DFT results

Task: estimate the transition-state theory on r²SCAN+rVV10 result for dicarbonyl(cyclopentadienyl)cobalt adsorbed on a full inhibitor layer of acetylacetone (enol) (bound by Hacac → C5H7O2* + ½ H2; 2.5 per nm²) on clean Ru(0001) (1.57 nm² periodic slab model) (remark: not checked against measurements; it binds more strongly between the inhibitors; rates may be too high at low temperature; with estimated vibrations).
Answer: activation energy for molecular desorption from the Arrhenius equation at 250 °C 0.63 eV, log10 of the prefactor of molecular desorption in s⁻¹ at 250 °C 17.2, lg(k_des/s⁻¹), molecular desorption, T = 150 °C 9.6, lg(k_des/s⁻¹), molecular desorption, T = 250 °C 11.1 and lg(k_des/s⁻¹), molecular desorption, T = 350 °C 12.0

Q: What does harmonic transition-state theory on RPBE//rev-vdW-DF2 give for the reaction SiBr2CH3* → SiBrCH3* + Br* on Si-terminated C54-TiSi2(111)?
A: The log10(k1/s⁻¹), forward step, T = 200 °C is 12.4, the log10(k1/s⁻¹), forward step, T = 300 °C is 12.4, the log10(k1/s⁻¹), forward step, T = 400 °C is 12.5 and the log10 of the site-normalized backward rate constant in s⁻¹ at unit coverages, 300 °C is 11.2.

Q: What does transition-state theory on rev-vdW-DF2//r²SCAN+rVV10 give for the reaction O-H* + Ru(EtCp)2 → O-Ru(EtCp)* + EtCpH (Ru(EtCp)2 = bis(ethylcyclopentadienyl)ruthenium) at a full inhibitor layer of trimethoxy(propyl)silane (bound by Si(nPr)(OMe)3 + H* → SiC5H13O2* + CH4O; 1.6 per nm²) on OH-terminated amorphous Ta2O5 (4.7 OH nm⁻²) (10 Pa gas pressure, 1.27 nm² cell) (remark: not checked against measurements; an unconfirmed saddle; one patch of a glass that a learned potential made; the slab has a lower form; with estimated vibrations)?
A: The Arrhenius activation energy of the surface reaction starting from the adsorbed state at 250 °C is 1.83 eV, the log10[k(250 °C)/s⁻¹] for the adsorbed precursor state reacting is -4.8 and the log10 of the reactive uptake coefficient at 250 °C is -16.3.

Task: estimate the r2SCAN result for the 12 Ga atoms in amorphous mixed oxide of indium, gallium and zinc in the atomic proportions 3:1:2 (sample 2, generated by quenching, no defect introduced) (remark: not checked against measurements; a learned potential made the glass).
Answer: std dev of initial-state ΔBE(Ga 1s) over atomic sites 0.25 eV, min. Ga 1s ΔEB (initial state, vs. mean) -0.36 eV and highest initial-state Ga 1s core-level shift (CLS) with respect to the atoms' mean binding energy 0.43 eV

Q: What does r²SCAN+rVV10 give for the etch step (*Si)2(*SiCl)SiCl + H2O(g) → (*Si)2(*SiCl)Si(OH) + HCl(g) (H2O replacing Cl) on dimerized Si(100)-(2×1) with one terminal Si-Cl bond per dimer atom (lateral cell size: 1.18 nm²)?
A: The Si-O distance at the transition state (a bond that the reaction forms) is 1.81 Å, the Cl-H distance at the transition state (a bond that the reaction forms) is 1.92 Å, the oxygen–hydrogen separation in the transition state for the bond that breaks is 1.01 Å and the silicon–chlorine separation in the transition state for the bond that breaks is 2.73 Å.

Task: estimate the LDA result for a bilayer of α-In2Se3-type Ga2S3 (fourfold side down) in AbBcA BaAcB stacking (bottom-up stacking notation, uppercase anions) (remark: not checked against measurements).
Answer: interlayer separation measured between the facing planes of atoms 2.992 Å, electrostatic potential difference (vacuum above minus vacuum below) -2923.1 mV, interlayer C-mode frequency (rigid-layer approximation) 16.5 cm⁻¹ and rigid-layer breathing mode frequency 28.8 cm⁻¹

Q: What does r²SCAN+rVV10 give for the reaction [C4H6O2]H* + RuO4 → [C4H6O2]ORuO2(OH)* at a full inhibitor layer of butanoic acid (bound by nPrCOOH + OH* → C4H7O2* + H2O; 3.4 per nm²), less one molecule per cell, on amorphous SiO2 with 4.1 OH per nm² (1.45 nm² cell) (remark: not checked against measurements; one patch of a glass that a learned potential made; the slab has a lower form)?
A: The apparent activation energy relative to the separated reactants is 0.63 eV, the Ea from the adsorbed state is 1.21 eV and the energy change of reaction from isolated reactants to adsorbed products is -1.09 eV.

Q: What does r²SCAN+rVV10 give for Al-doped Pbcn HfO2 (6.25 cat.% Al) with compensating O vacancies on 1.56% of O sites (in-plane lattice fixed to the polar phase's (001) plane at 0% biaxial strain, most stable orientation of this phase, one Hf30Al2O63 special quasirandom structure) (remark: not checked against measurements)?
A: The energy relative to the polar orthorhombic Pca2_1 film is 72.1 meV per formula unit.